Simulation summary

BaLaO(103) (space group P4/nmm, No. 129) by r²SCAN -> specific surface energy 0.46 J/m^2
GdBrF2 (space group R-3m, No. 166) by r2SCAN+U, at the ground state's structure -> estimated energy of the trivalent cerium 5d state below the bottom of the conduction band 0.51 eV
Y3AlO6(110) (space group Cmc21, No. 36) by RPBE -> F adsorption energy (RPBE) 0.44 eV
Zr21Ta14C35O (space group R3, No. 146), spin polarization neglected by r²SCAN -> theoretical density 9.46 g/cm³, cohesive energy 7.95 eV atom⁻¹, density of states at the Fermi level 0.234 per eV per atom